First-principles data

HSE run on Y2NiZn (P4/mmm), (110) surface, 4.8 Å film finished: near-Fermi-level density of states (DOS, window half-width ≈ 0.2 eV) = 0.604 states/eV per atom
DFT-LDA run on Cr3Te8Ti (#166), ultrathin sheet, 2L finished: near-Fermi-level density of states (DOS, window half-width ≈ 0.2 eV) = 0.494 states/eV per atom, spin polarization P close to the Fermi level = 48.46 %, max. atomic spin moment ms = 2.665 μB
HSE run on AgZn4 (#12) finished: near-Fermi-level density of states (DOS, window half-width ≈ 0.2 eV) = 0.236 states/eV per atom
HSE run on NiHfAs2, (100) film, about 10 Å thick (on the ordered crystal's own axes) finished: near-Fermi-level density of states (DOS, window half-width ≈ 0.2 eV) = 0.371 states/eV per atom